Simulation summary

formula  space group  case  method  remark  result
ScBN2  #187  on the lattice of AlBN2  PBE+D2  -  near-Fermi-level density of states (DOS, window half-width ≈ 0.2 eV) 0.434 states/eV per atom; average Fermi velocity 2.405 10⁵ m/s
Hf2ZrTiN4  #10  -  optB86b-vdW  -  near-Fermi-level density of states (DOS, window half-width ≈ 0.2 eV) 0.358 states/eV per atom
KEuHfMoO6  #216  -  PBE+U  doubtful  near-Fermi-level density of states (DOS, window half-width ≈ 0.2 eV) 0.245 states/eV per atom; DOS spin polarization near EF 1.03 %
hcp platinum  -  -  AM05  -  near-Fermi-level density of states (DOS, window half-width ≈ 0.2 eV) 1.847 states/eV per atom; average Fermi velocity 3.816 10⁵ m/s; energy relative to the face-centred cubic (fcc) structure 64.41 meV per atom
Ga2InAsSb2  P3m1  -  GGA-PBE  -  near-Fermi-level density of states (DOS, window half-width ≈ 0.2 eV) 0.072 states/eV per atom
TiTaCSi  #160  -  WC  -  near-Fermi-level density of states (DOS, window half-width ≈ 0.2 eV) 0.594 states/eV per atom; average Fermi velocity 4.365 10⁵ m/s
InGa2PBi2  #119  -  DFT-LDA  -  near-Fermi-level density of states (DOS, window half-width ≈ 0.2 eV) 0.145 states/eV per atom
NbWS2Te2  #187  -3.6% biaxial strain in the (0001) plane  DFT-LDA  -  near-Fermi-level density of states (DOS, window half-width ≈ 0.2 eV) 0.553 states/eV per atom
ZrPtSSe3  #156  -  PBE+D3(BJ)  -  near-Fermi-level density of states (DOS, window half-width ≈ 0.2 eV) 0.160 states/eV per atom
HfZrTi2Si4  #6  -1% biaxial strain in the (001) plane  GGA-PBE  -  near-Fermi-level density of states (DOS, window half-width ≈ 0.2 eV) 0.301 states/eV per atom; strain energy 2.844 meV per atom; avg. in-plane stress (+ = tension) -2.732 GPa
VMoSeTe3  -  two-dimensional structure, +1.2% biaxial strain in its plane  GGA-PBEsol  -  near-Fermi-level density of states (DOS, window half-width ≈ 0.2 eV) 0.556 states/eV per atom; DOS spin polarization near EF -20.42 %; highest spin magnetic moment among all atomic sites 0.625 μ_B; strain energy 2.508 meV per atom; mean in-plane 2D stress (positive = tensile) 1.076 N/m
ScAg2  #139  +0.5% uniaxial strain along [110]  r2SCAN+rVV10  -  near-Fermi-level density of states (DOS, window half-width ≈ 0.2 eV) 0.384 states/eV per atom
AgBi  Fm-3m  -  GGA-PBEsol  -  near-Fermi-level density of states (DOS, window half-width ≈ 0.2 eV) 0.484 states/eV per atom; average Fermi velocity 11.65 10⁵ m/s
CuZnSe2  #160  -2% biaxial strain in the (0001) plane  r²SCAN  -  near-Fermi-level density of states (DOS, window half-width ≈ 0.2 eV) 0.461 states/eV per atom; average Fermi velocity 4.465 10⁵ m/s; strain energy 6.548 meV per atom; avg. in-plane stress (+ = tension) -2.443 GPa
chromium nitride (CrN)  #194  -  DFT-LDA  -  near-Fermi-level density of states (DOS, window half-width ≈ 0.2 eV) 0.650 states/eV per atom
Pt2ZnSn  #216  at 16 GPa  r²SCAN  -  near-Fermi-level density of states (DOS, window half-width ≈ 0.2 eV) 0.351 states/eV per atom; average Fermi velocity 9.514 10⁵ m/s